Calculated properties

compound	symmetry	system	method	remark	result
ZnSiN2	R3m	-	PET-OMAD-S+D3(BJ) (machine-learned potential)	-	incompressibility 191 GPa
double perovskite Sr2AlTaO6	Fm-3m	-	HSE06@PBE	-	computed energy band gap 5.44 eV
TiSiO4	C2	+4.5% uniaxial strain along [001], other dimensions held	DFT-r2SCAN	-	strain energy 7.994 meV per atom; applied uniaxial stress (σ > 0 for tension) 3.411 GPa
intermetallic CrWCuGa	No. 99	under an applied pressure of 12 GPa	DFT-PBE	-	unit cell dimension a 3.191 angstrom; c-axis length 5.159 angstrom; crystal density 11.67 g/cm^3; average nearest-neighbor distance 2.505 angstrom; average W-site bond length (10 nearest neighbors) 2.621 angstrom
Zn2SnSiO6	R3	-	DFT-PBE	-	average electron effective mass 0.23 m_e
cadmium mercury bromide CdHgBr4	No. 115	+1% equibiaxial strain in (001)	PBE+D3	-	computed energy band gap 1.65 eV
GeO5W	No. 107	at the lattice parameters of SnWO5	DFT-PBEsol	-	computed E_g^dir 1.039 eV
hafnium niobium silicide HfNb3Si4	No. 59	-	optB88-vdW	doubtful: it includes the strain energy of another functional's geometry	ΔH_f -0.28 eV atom⁻¹